Computed values

Pt5SiSb in P4/mmm, (001) face by r²SCAN → workfunction 4.63 eV
Lu5Si3N in P63/mcm, (10-12) surface by r²SCAN → workfunction 2.98 eV
Hf2Ni6Pt in C2/m, (100) face, without spin polarization by r²SCAN → workfunction 4.22 eV
Pd4Cu3Si in I4/mmm, (100) face by r²SCAN → workfunction 4.74 eV
Zr4O in R-3, (2-1-16) face by GGA-PBEsol → workfunction 3.78 eV
Al4Si in I4/m, (121) face by r²SCAN → workfunction 4.03 eV
MoSi2-type Zr2Pd in I4/mmm, (107) surface by r2SCAN+rVV10 → workfunction 3.82 eV
Fe2Pt3 in Fdd2, (100) face by r²SCAN → workfunction 5.08 eV
LaTi7Ta8C16 in P-1, (01-3) face by GGA-PBEsol → workfunction 3.48 eV
Ni5Pt2 in C2/m, (112) face by r²SCAN → workfunction 4.96 eV
Zr5TaSi4 in P4/m, (120) surface by r²SCAN → workfunction 4.18 eV
Mg4Ag3Tl in P4/mmm, (110) face by r²SCAN → workfunction 3.97 eV
CuZr4S8 in F-43m, (100) face by r²SCAN → workfunction 4.60 eV
wilkmanite (Ni3Se4), (100) face, without spin polarization by RPBE → workfunction 5.15 eV
Nb5InC2 in Immm, (001) surface by r²SCAN → workfunction 4.18 eV
Zr5CuSb3 in P63/mcm, (0001) surface by r²SCAN → workfunction 3.26 eV
Cu3Au4Al in I4/mmm, (100) face by r²SCAN → workfunction 4.83 eV
MgTiGa2 in P4/mmm, (102) surface by r²SCAN → workfunction 4.14 eV
Sr5Bi3 in P63/mcm, (10-12) face by GGA-PBEsol → workfunction 3.02 eV
Li4Ag4In in I4/mmm, (100) face by r²SCAN → workfunction 3.24 eV
Zr6In2N in Fm-3m, (311) face by r²SCAN → workfunction 3.65 eV
TiV2C2 in Immm, (010) face by GGA-PBEsol → workfunction 4.10 eV
ordered Pd2Ge0.5Si0.5 in Pnma, (114) face by r²SCAN → workfunction 4.92 eV
Rh2ZnGa in P4/mmm, (102) surface by r²SCAN → workfunction 4.74 eV